Calculated properties

formula & symmetry & system & functional & remark & ionization energy [eV] & experiment \\
\hline
δ-GaSe & P6$_3$mc, #186 & 2D sheet, 2L & r2SCAN+D3(BJ) & - & 5.71 & GaSe (phase not stated): ionisation energy = 5.4 eV \\
tetragonal PbSn$_3$O$_4$ & P4mm, #99 & 2D sheet, 3L & LDA & doubtful & 3.23 & - \\
orthorhombic Ti$_2$CoAuGe$_2$ (100) & Pmn2$_1$, #31 & 7.6 Å thick film & PBEsol & - & 4.61 & - \\
InAl2P3 & Cmc21 & (100) surface, 6.0 Å film & HSE06@PBE & - & 6.27 & - \\
ThTe3 & P21/m & sheet, 1 layer & r2SCAN+D3(BJ) & - & 5.82 & - \\
rhombohedral HgZnS$_2$ (11-20) & R3m, #160 & 7.9 Å thick film & HSE06@PBE & - & 6.57 & - \\
monoclinic Li$_2$ZnGeO$_4$ (010) & C2/m, #12 & 5.8 Å thick film & PBE+D3 & - & 6.24 & - \\
zinc blende GaAs (110) & - & 12.2 Å thick film & PBEsol & - & 4.91 & ionisation energy = 5.47 eV ((110) face, 300 K, photoelectric threshold) \\